Relaxed structures from a DFT study of these cases:
- a regular As-As bond with added H and F near the interface of Al2O3 on As-terminated In0.5Ga0.5As(001)
- a regular As-As bond near the interface of Al2O3 on As-terminated In0.5Ga0.5As(001)

They can include metastable forms and reference structures, such as a clean host or a free molecule. Learned potentials proposed many of the starting structures, and made any amorphous part.

A periodic cell (Al58As56FGa24H5In24O81), relaxed in r2SCAN:
249
Lattice="11.849 0 0 0 11.7451 0 -0.5169 -0.4714 31.2563" pbc="T T T"
As 0.931 0.734 0.22
As 7.947 2.071 0.242
As 4.134 4.705 0.201
As 8.116 7.735 0.259
As 10.645 4.824 0.404
H 5.243 5.727 0.402
As 0.667 6.491 0.501
As 3.468 9.345 0.63
As 9.6 9.695 0.646
In 11.801 2.746 1.569
In 5.788 8.713 1.562
Ga 2.646 11.458 1.603
In 5.717 2.931 1.686
Ga 8.519 -0.002 1.752
Ga 2.622 5.704 1.907
Ga 9.002 5.929 1.861
In 11.69 8.6 1.892
As 4.102 1.293 3.014
As 10.081 1.377 3.116
As 7.384 4.407 3.114
As 4.182 7.181 3.187
As 7.25 10.165 3.216
As 1.415 4.105 3.303
As 1.393 10.124 3.307
As 10.133 7.272 3.517
Ga 8.685 2.821 4.583
In 5.649 11.654 4.649
Ga 2.846 2.711 4.679
In 5.713 5.706 4.696
Ga 2.804 8.63 4.682
In 11.584 11.607 4.674
In 11.716 5.632 4.785
Ga 8.65 8.738 4.771
As 1.419 1.283 6.129
As 7.317 1.352 6.086
As 4.167 4.189 6.167
As 10.019 4.216 6.167
As 1.451 7.175 6.174
As 7.288 7.212 6.164
As 4.119 10.141 6.153
As 10.036 10.166 6.207
Ga 8.663 -0.104 7.603
In 11.673 2.761 7.603
Ga 2.793 5.687 7.604
Ga 8.669 5.737 7.612
In 11.663 8.645 7.627
In 5.718 8.685 7.643
Ga 2.748 11.577 7.634
In 5.759 2.76 7.658
As 4.133 1.291 9.107
As 10.056 1.312 9.067
As 1.407 4.253 9.069
As 7.322 4.278 9.109
As 4.136 7.159 9.067
As 10.039 7.19 9.095
As 1.393 10.123 9.114
As 7.327 10.165 9.086
Ga 2.765 2.79 10.54
Ga 8.717 2.794 10.517
In 11.628 5.688 10.547
Ga 2.781 8.616 10.525
In 5.741 -0.155 10.602
In 11.621 -0.152 10.576
In 5.691 5.718 10.594
Ga 8.679 8.692 10.561
As 1.372 1.363 11.999
As 7.365 1.366 12.01
As 10.07 4.184 12.033
As 1.39 7.167 11.974
As 7.289 7.22 12.018
As 4.173 10.037 12.002
As 4.117 4.215 12.075
As 10.027 10.151 12.072
Ga 2.787 -0.166 13.315
Ga 8.649 5.684 13.381
Ga 8.684 -0.058 13.543
In 5.789 2.775 13.546
Ga 2.691 5.699 13.475
In -0.164 8.652 13.455
In -0.189 2.768 13.603
In 5.773 8.671 13.618
As 4.116 1.231 14.815
As 10.024 7.112 14.788
As 1.399 10.246 14.811
As 7.322 4.356 15.012
As 4.037 7.127 14.957
As 7.322 10.299 15.04
As 1.359 4.296 15.085
As 10.104 1.311 15.15
Ga 8.909 8.759 16.221
Ga 2.752 2.641 16.337
Ga 2.737 8.785 16.26
Ga 8.652 2.866 16.463
In 5.553 5.652 16.534
In 11.473 5.748 16.474
In -0.089 -0.225 16.623
In 5.339 -0.249 16.623
H 6.006 8.801 16.987
As 6.96 7.711 17.447
As 0.698 7.919 17.493
H 8.32 0.249 17.739
As 2.061 0.777 17.724
As 4.557 3.518 17.735
As 7.245 1.32 17.791
As 10.65 9.458 17.901
As 9.946 4.489 18.243
As 4.144 9.558 18.194
H 1.078 7.677 18.937
F 2.714 10.102 19.187
Al 3.005 3.966 19.421
O 9.639 -0.219 19.72
O 1.406 4.684 19.742
O 6.871 5.92 19.83
Al -0.172 3.776 19.853
Al 6.923 7.872 19.894
O -0.007 1.995 19.975
Al 8.627 5.723 19.977
Al 1.568 1.089 20.06
O 6.948 9.655 20.114
Al 7.472 1.757 20.204
O 4.598 0.383 20.288
O 8.773 7.501 20.404
Al 10.409 1.076 20.499
O 9.136 2.355 20.524
O 3.824 5.179 20.546
Al 8.369 10.679 20.481
O 2.759 2.511 20.631
O 6.109 2.818 20.712
Al 5.689 10.866 20.678
Al 4.509 1.989 20.758
Al 5.469 5.78 20.88
O 7.187 0.177 20.995
Al 2.135 5.858 21.029
O 5.463 7.554 21.075
O 1.134 -0.059 21.286
O 2.646 7.53 21.4
O 11.141 3.903 21.582
O 8.734 4.977 21.604
O 0.392 6.415 21.59
Al 9.862 8.258 21.655
O -0.29 8.919 21.826
O 9.138 9.883 21.861
Al 9.342 3.347 22.017
Al 4.141 8.357 21.995
O 4.768 10.068 22.025
O 10.492 0.761 22.279
Al 0.673 10.43 22.348
O 6.235 5.159 22.407
Al 1.096 7.88 22.369
O 4.415 2.676 22.494
Al 6.183 3.356 22.462
O 1.99 4.784 22.493
Al 0.188 5.016 22.622
O 7.802 2.579 22.651
Al 2.718 3.222 22.75
Al 7.927 5.924 22.921
O 9.306 7.177 22.985
O 1.962 9.425 23.007
Al 9.746 10.874 23.198
Al 11.419 1.858 23.334
O 1.245 2.441 23.307
Al 4.808 10.999 23.591
O 5.9 0.768 23.739
O 10.114 3.024 23.673
O 4.115 7.744 23.702
O 11.423 10.743 23.801
O 8.486 0.038 24.01
Al 7.486 1.494 24.01
O 3.544 0.533 24.118
O 1.241 7.333 24.075
O 7.102 7.09 24.215
O 6.114 3.174 24.31
O -0.396 5.196 24.313
Al 4.644 1.961 24.433
O 8.317 4.876 24.385
O 6.151 10.033 24.376
O 9.074 9.453 24.519
O 3.23 3.313 24.614
Al 8.825 7.733 24.619
Al 2.595 8.591 24.55
Al 5.404 7.205 24.771
O 3.781 9.985 24.848
Al 9.967 4.317 24.9
O -0.029 1.405 25.011
Al 7.737 10.462 24.964
Al 6.685 4.641 25.11
Al 1.528 2.396 25.211
O 5.124 5.501 25.263
Al 0.824 6.119 25.306
Al -0.127 -0.286 25.388
Al 3.03 -0.285 25.671
O 7.906 1.676 25.804
Al 3.611 4.63 25.803
O 2.478 5.908 25.926
O 1.364 10.745 25.923
O 9.581 6.976 25.956
Al 5.337 9.861 25.994
O 0.98 3.682 26.243
O 2.465 1.31 26.284
O 4.95 1.978 26.258
O 5.341 8.101 26.308
O 2.252 8.444 26.311
O 9.866 3.468 26.445
O 10.323 0.038 26.476
Al 9.54 1.673 26.592
O 7.131 10.26 26.599
Al 6.565 2.335 26.766
O 6.825 4.099 26.754
O 0.308 6.724 26.895
O 4.428 11.121 26.878
Al 10.595 7.555 27.245
O 11.157 9.254 27.261
Al 1.151 9.559 27.333
O 3.523 3.864 27.444
Al 3.51 2.044 27.535
Al 2.155 6.986 27.468
Al 1.109 3.659 27.978
Al 5.218 7.622 28.041
Al 10.639 10.828 27.988
O 3.846 6.529 28.238
Al 9.701 3.711 28.3
Al 6.765 4.852 28.349
Al 7.708 10.018 28.264
O 9.391 1.934 28.364
O 6.91 2.026 28.431
O 6.602 6.588 28.42
O 8.427 8.464 28.371
O 0.482 11.135 28.366
O 1.866 2.138 28.62
Al 4.763 11.224 28.645
O 11.361 4.104 28.687
O 1.691 5.3 28.694
O 1.785 8.449 28.653
O 9.065 11.116 28.725
O 8.474 4.916 28.76
O 10.357 6.757 28.835
O 4.715 9.161 28.777
O 4.465 1.343 28.898
Al 3.627 4.896 28.971
O 6.559 11.173 29.012
Al 8.454 6.859 29.098
Al 8.012 0.808 29.208
O 5.433 4.103 29.217
O 2.988 11.042 29.185
Al 1.564 0.463 29.348
Al -0.074 5.732 29.354
Al 3.07 9.277 29.581
Al 5.678 2.36 29.704
H 9.515 9.428 30.476

A periodic cell (Al58As56FGa24H5In24O81, charge +1, net moment 1 μB), relaxed in r2SCAN:
249
Lattice="11.849 0 0 0 11.7451 0 -0.5169 -0.4714 31.2563" pbc="T T T"
As 0.899 0.686 0.232
As 4.109 4.665 0.211
As 7.961 2.06 0.298
As 8.109 7.713 0.266
As 10.618 4.77 0.394
H 5.218 5.68 0.441
As 0.639 6.444 0.519
As 3.449 9.303 0.644
As 9.6 9.665 0.641
In 5.781 8.679 1.541
In 11.781 2.703 1.561
Ga 2.626 11.415 1.603
In 5.703 2.881 1.689
Ga 8.518 11.703 1.741
Ga 8.986 5.881 1.848
Ga 2.6 5.657 1.905
In 11.673 8.556 1.889
As 4.093 1.239 2.994
As 10.08 1.322 3.098
As 7.373 4.359 3.098
As 4.179 7.129 3.153
As 7.253 10.114 3.188
As 1.411 4.045 3.28
As 1.384 10.069 3.295
As 10.123 7.217 3.502
Ga 8.683 2.761 4.54
Ga 2.843 2.654 4.647
Ga 2.807 8.567 4.637
In 5.655 11.601 4.606
In 11.576 11.552 4.645
In 11.717 5.574 4.742
In 5.702 5.657 4.662
Ga 8.641 8.684 4.738
As 7.332 1.283 6.038
As 1.421 1.22 6.083
As 4.171 4.127 6.125
As 10.035 4.138 6.106
As 1.464 7.103 6.123
As 7.287 7.149 6.121
As 4.133 10.071 6.087
As 10.038 10.101 6.168
Ga 8.689 5.657 7.516
Ga 2.762 11.499 7.541
In 5.774 2.692 7.586
In 11.679 2.691 7.551
Ga 2.799 5.617 7.551
In 5.718 8.624 7.585
In 11.671 8.569 7.552
Ga 8.673 11.575 7.554
As 4.151 1.199 9
As 10.075 1.235 9.02
As 1.422 4.173 9.014
As 7.368 4.197 9.01
As 4.145 7.091 9.007
As 10.057 7.087 8.997
As 1.423 10.039 9.014
As 7.342 10.086 9.024
Ga 2.806 2.687 10.425
Ga 8.735 2.726 10.446
Ga 2.774 8.543 10.444
Ga 8.703 8.575 10.44
In 11.631 5.604 10.471
In 5.76 5.652 10.46
In 5.747 11.521 10.504
In 11.674 11.497 10.47
As 1.426 1.26 11.896
As 7.357 1.295 11.913
As 4.22 4.105 11.89
As 1.388 7.093 11.895
As 7.328 7.129 11.937
As 4.194 9.955 11.91
As 10.098 9.989 11.912
As 10.086 4.107 11.975
Ga 2.778 5.56 13.215
Ga 2.827 11.488 13.221
Ga 8.66 5.595 13.327
Ga 8.755 11.543 13.261
In -0.196 8.511 13.432
In -0.137 2.657 13.481
In 5.834 2.747 13.481
In 5.768 8.557 13.497
As 4.155 1.157 14.74
As 1.441 10.134 14.721
As 1.509 4.218 14.812
As 4.059 6.954 14.779
As 9.98 6.987 14.833
As 7.442 10.167 14.807
As 10.079 1.112 14.856
As 7.385 4.282 15.005
Ga 2.684 8.536 16.056
Ga 2.831 2.627 16.193
Ga 8.815 8.671 16.237
In 5.827 -0.092 16.279
Ga 8.889 2.747 16.308
In -0.267 5.483 16.29
In -0.218 11.34 16.385
In 5.559 5.597 16.477
As 4.713 9.451 17.337
As 0.676 7.744 17.411
As 10.978 3.303 17.537
As 6.614 7.86 17.5
As 1.437 1.202 17.634
As 4.496 3.525 17.722
H 8.474 0.304 17.829
As 7.409 1.383 17.788
As 10.655 9.346 17.857
H 1.117 7.566 18.849
H 4.354 9.59 18.808
Al 2.939 4.044 19.404
F 10.043 5.447 19.466
O 9.66 -0.159 19.781
O 1.354 4.772 19.791
Al -0.265 3.877 19.854
O 6.907 6.002 19.88
Al 6.876 7.985 19.944
Al 1.513 1.176 20.1
O 6.896 9.779 20.147
Al 7.455 1.862 20.239
Al 8.624 5.931 20.246
O 4.596 0.423 20.281
O -0.007 2.088 20.253
O 2.755 2.521 20.466
O 3.799 5.248 20.527
O 8.69 7.695 20.517
Al 8.36 10.768 20.525
Al 10.375 1.168 20.571
O 9.115 2.476 20.551
Al 4.462 2.042 20.746
O 6.062 2.885 20.724
Al 5.712 10.992 20.809
Al 5.447 5.846 20.887
O 7.203 0.289 21.049
Al 2.107 5.926 21.058
O 5.415 7.633 21.073
O 1.196 -0.092 21.24
O 2.63 7.606 21.428
O 11.053 4.046 21.604
O 0.379 6.503 21.633
O 8.654 5.07 21.764
Al 9.823 8.38 21.773
O -0.319 8.997 21.889
O 9.099 9.997 21.934
Al 9.305 3.442 22.081
Al 4.118 8.416 22.059
O 4.752 10.135 22.079
O 10.464 0.836 22.346
O 6.158 5.237 22.444
Al 1.076 7.95 22.417
Al 0.667 10.497 22.387
O 4.333 2.753 22.479
Al 6.119 3.427 22.486
O 1.959 4.859 22.531
O 7.754 2.658 22.677
Al 0.142 5.105 22.652
Al 2.702 3.344 22.914
O 1.954 9.486 23.048
Al 7.849 6.008 23.056
O 9.27 7.257 23.061
Al 9.734 10.99 23.252
Al 11.39 1.947 23.392
O 1.229 2.508 23.371
O 5.86 0.836 23.734
O 10.079 3.107 23.724
Al 4.776 11.055 23.657
O 4.096 7.791 23.751
O 11.418 10.823 23.834
Al 7.441 1.569 24.042
O 8.453 0.122 24.057
O 1.218 7.402 24.121
O 3.516 0.584 24.179
O 6.055 3.222 24.331
O 7.069 7.196 24.27
O 11.427 5.262 24.357
O 6.135 10.121 24.433
Al 4.62 1.997 24.499
O 8.252 4.938 24.485
Al 2.571 8.649 24.604
O 9.069 9.54 24.583
O 3.228 3.371 24.689
Al 8.806 7.824 24.692
Al 5.375 7.251 24.834
O 3.765 10.032 24.895
Al 9.931 4.4 24.969
Al 7.725 10.543 25.022
O -0.064 1.463 25.062
Al 6.637 4.641 25.198
Al 1.489 2.43 25.286
O 5.108 5.548 25.33
Al 0.796 6.186 25.35
Al -0.148 -0.234 25.436
Al 3.008 -0.246 25.731
O 7.864 1.73 25.846
Al 3.591 4.688 25.885
O 1.344 10.782 25.95
O 2.451 5.958 25.965
O 9.567 7.017 25.995
Al 5.328 9.912 26.05
O 2.442 1.35 26.341
O 4.931 2.002 26.31
O 0.967 3.728 26.298
O 5.318 8.155 26.358
O 2.237 8.489 26.36
O 10.291 0.085 26.511
O 9.838 3.516 26.494
Al 9.508 1.724 26.633
O 7.116 10.308 26.651
O 6.775 4.103 26.828
Al 6.536 2.341 26.854
O 0.282 6.776 26.942
O 4.407 11.164 26.93
Al 10.564 7.607 27.297
O 11.134 9.302 27.296
Al 1.127 9.6 27.373
O 3.509 3.898 27.502
Al 2.131 7.027 27.519
Al 3.487 2.077 27.6
Al 1.095 3.697 28.032
Al 10.621 10.875 28.026
Al 5.197 7.66 28.087
O 3.827 6.563 28.276
Al 7.698 10.043 28.311
O 9.369 1.965 28.405
Al 9.685 3.741 28.365
Al 6.744 4.887 28.407
O 6.581 6.623 28.446
O 8.425 8.487 28.378
O 0.469 11.183 28.377
O 6.89 2.043 28.511
O 1.85 2.173 28.674
O 11.348 4.142 28.721
O 1.675 5.346 28.728
O 1.753 8.487 28.693
Al 4.747 11.249 28.701
O 8.456 4.954 28.791
O 4.694 9.198 28.818
O 9.051 11.142 28.772
O 10.34 6.793 28.877
O 4.45 1.372 28.951
Al 3.611 4.933 29.026
Al 8.439 6.886 29.126
O 6.544 11.189 29.064
O 2.97 11.071 29.23
Al 8 0.826 29.268
O 5.421 4.137 29.275
Al 1.546 0.49 29.39
Al -0.087 5.772 29.375
Al 3.046 9.305 29.617
Al 5.651 2.394 29.778
H 9.526 9.382 30.472

A periodic cell (Al58As56FGa24H5In24O81, charge +2), relaxed in r2SCAN:
249
Lattice="11.849 0 0 0 11.7451 0 -0.5169 -0.4714 31.2563" pbc="T T T"
As 0.891 0.669 0.236
As 4.113 4.662 0.22
As 7.969 2.053 0.309
As 8.114 7.715 0.27
As 10.623 4.769 0.402
H 5.223 5.676 0.45
As 0.643 6.442 0.527
As 3.449 9.294 0.648
As 9.608 9.664 0.643
In 5.786 8.679 1.534
In 11.786 2.696 1.556
Ga 2.628 11.408 1.603
In 5.708 2.874 1.693
Ga 8.524 11.697 1.743
Ga 2.604 5.654 1.909
Ga 8.99 5.878 1.851
In 11.679 8.554 1.892
As 4.096 1.232 2.994
As 10.087 1.317 3.096
As 7.38 4.353 3.1
As 4.187 7.128 3.15
As 7.259 10.107 3.187
As 1.415 4.038 3.276
As 1.391 10.063 3.3
As 10.129 7.213 3.504
Ga 8.692 2.755 4.535
Ga 2.848 2.65 4.64
Ga 2.817 8.562 4.633
In 11.582 11.55 4.638
In 5.662 11.594 4.598
In 11.725 5.567 4.735
In 5.708 5.654 4.654
Ga 8.646 8.679 4.733
As 7.342 1.272 6.034
As 1.425 1.217 6.077
As 4.178 4.124 6.117
As 10.046 4.13 6.103
As 1.476 7.093 6.118
As 7.295 7.142 6.117
As 4.145 10.065 6.086
As 10.045 10.096 6.162
In 11.688 2.686 7.548
Ga 2.813 5.612 7.543
Ga 8.7 5.65 7.501
In 11.681 8.563 7.53
Ga 2.769 11.498 7.523
Ga 8.681 11.566 7.546
In 5.784 2.688 7.565
In 5.729 8.616 7.578
As 4.161 1.196 8.982
As 10.08 1.225 9.019
As 1.441 4.166 9.011
As 7.376 4.19 8.995
As 4.158 7.084 9.008
As 10.07 7.082 8.981
As 1.434 10.035 8.993
As 7.357 10.072 9.025
Ga 2.829 2.68 10.41
Ga 8.731 2.717 10.426
In 5.78 5.643 10.447
In 11.651 5.608 10.446
Ga 2.788 8.553 10.419
Ga 8.721 8.556 10.428
In -0.166 11.48 10.449
In 5.75 11.514 10.475
As 1.45 1.238 11.871
As 7.341 1.293 11.902
As 4.247 4.096 11.89
As 10.093 4.108 11.939
As 1.395 7.117 11.874
As 7.351 7.11 11.939
As 4.21 9.953 11.9
As 10.116 9.969 11.907
Ga 2.817 5.606 13.155
Ga 2.849 11.484 13.208
Ga 8.726 11.509 13.206
Ga 8.688 5.575 13.317
In -0.128 2.652 13.399
In -0.178 8.506 13.447
In 5.835 2.728 13.505
In 5.789 8.555 13.473
As 1.522 4.234 14.699
As 1.493 10.122 14.738
As 4.133 1.142 14.778
As 10.107 1.065 14.762
As 4.098 6.945 14.76
As 10.002 6.955 14.85
As 7.459 10.154 14.803
As 7.447 4.249 15.02
Ga 2.801 2.706 16.123
Ga 2.734 8.512 16.059
Ga 8.91 2.609 16.228
In -0.162 5.477 16.236
Ga 8.834 8.654 16.238
In 5.856 -0.096 16.277
In -0.242 11.3 16.314
In 5.595 5.583 16.458
As 4.758 9.431 17.334
As 0.712 7.735 17.416
As 1.034 1.577 17.505
As 6.647 7.846 17.5
As 11.022 3.299 17.592
As 4.467 3.543 17.679
As 7.435 1.375 17.805
H 8.47 0.269 17.875
As 10.685 9.34 17.855
H 4.387 9.558 18.804
H 1.14 7.551 18.856
Al 2.939 4.066 19.387
F 10.01 5.354 19.452
O 9.671 -0.14 19.796
O 1.351 4.782 19.809
Al -0.271 3.922 19.919
O 6.909 6.003 19.881
Al 6.888 7.987 19.948
Al 1.448 1.224 20.053
O 6.909 9.781 20.146
O 4.603 0.411 20.26
Al 7.447 1.883 20.279
O -0.038 2.137 20.302
O 2.754 2.484 20.336
Al 8.622 5.925 20.259
O 3.796 5.252 20.52
O 8.716 7.688 20.5
Al 8.369 10.777 20.53
Al 10.356 1.189 20.609
O 9.109 2.505 20.566
Al 4.432 2.022 20.748
O 6.029 2.88 20.724
Al 5.719 10.99 20.815
Al 5.443 5.853 20.888
O 1.163 -0.095 21.145
O 7.206 0.293 21.051
Al 2.113 5.933 21.074
O 5.42 7.64 21.069
O 2.636 7.614 21.427
O 11.037 4.089 21.645
O 0.381 6.517 21.635
O 8.638 5.082 21.779
Al 9.827 8.383 21.774
O -0.318 9.009 21.866
O 9.101 10 21.935
Al 9.287 3.46 22.114
Al 4.123 8.423 22.064
O 4.758 10.142 22.085
Al 0.662 10.518 22.349
O 10.454 0.862 22.371
O 6.139 5.24 22.443
Al 1.079 7.974 22.408
O 4.276 2.771 22.452
Al 6.079 3.43 22.489
O 1.956 4.876 22.552
O 7.727 2.663 22.669
Al 0.14 5.142 22.686
Al 2.69 3.379 22.994
O 1.953 9.514 23.026
Al 7.828 6.019 23.069
O 9.261 7.267 23.06
Al 9.726 10.984 23.268
Al 11.371 1.972 23.429
O 1.216 2.526 23.403
O 5.842 0.853 23.72
Al 4.77 11.064 23.665
O 10.058 3.13 23.754
O 4.09 7.8 23.752
O 11.423 10.833 23.815
Al 7.428 1.574 24.043
O 8.44 0.127 24.053
O 1.206 7.432 24.114
O 3.507 0.59 24.194
O 6.025 3.23 24.327
O 7.058 7.218 24.267
O 11.419 5.286 24.382
O 6.133 10.144 24.445
Al 4.612 1.992 24.537
O 8.228 4.947 24.495
Al 2.561 8.671 24.603
O 9.071 9.552 24.583
O 3.234 3.375 24.727
Al 8.801 7.834 24.695
Al 5.364 7.259 24.841
O 3.761 10.038 24.897
Al 9.914 4.434 25
Al 7.725 10.553 25.035
O -0.079 1.459 25.083
Al 6.617 4.637 25.21
Al 1.47 2.417 25.327
O 5.096 5.558 25.341
Al -0.159 -0.246 25.435
Al 0.778 6.237 25.362
Al 3.003 -0.249 25.747
O 7.855 1.737 25.846
Al 3.581 4.703 25.916
O 1.338 10.776 25.942
O 2.425 5.959 25.97
O 9.57 7.014 25.987
Al 5.329 9.916 26.061
O 4.934 1.994 26.331
O 0.954 3.711 26.332
O 2.442 1.343 26.364
O 5.313 8.159 26.363
O 2.23 8.488 26.359
O 10.274 0.079 26.506
O 9.824 3.527 26.51
Al 9.505 1.729 26.635
O 7.12 10.299 26.659
O 6.762 4.101 26.839
Al 6.538 2.337 26.875
O 4.405 11.16 26.94
O 0.267 6.798 26.959
Al 10.534 7.622 27.317
O 11.126 9.311 27.296
Al 1.119 9.598 27.375
O 3.509 3.899 27.52
Al 2.119 7.029 27.532
Al 3.484 2.077 27.626
Al 10.62 10.884 28.029
Al 1.088 3.693 28.061
Al 5.19 7.66 28.092
O 3.822 6.56 28.274
Al 7.708 10.031 28.318
O 9.37 1.957 28.409
Al 9.679 3.737 28.384
Al 6.738 4.89 28.417
O 8.453 8.474 28.357
O 0.471 11.19 28.371
O 6.895 2.041 28.528
O 6.579 6.628 28.452
O 1.854 2.173 28.698
O 11.342 4.139 28.743
O 1.669 5.35 28.738
O 1.75 8.492 28.696
Al 4.75 11.245 28.713
O 8.448 4.952 28.802
O 4.691 9.197 28.825
O 9.054 11.135 28.783
O 10.333 6.787 28.89
O 4.456 1.368 28.966
Al 3.608 4.935 29.042
Al 8.438 6.881 29.137
O 6.549 11.178 29.069
O 2.97 11.071 29.239
Al 8 0.815 29.279
O 5.42 4.136 29.288
Al 1.544 0.485 29.401
Al -0.093 5.773 29.387
Al 3.043 9.306 29.624
Al 5.653 2.394 29.793
H 9.536 9.378 30.474
